{"formula": "YGeTaO6", "sg": "P312", "case": "ε_biax = -3% in the (0001) plane", "xc": "N12", "remark": "doubtful", "effective mass of electrons [m₀]": 0.84}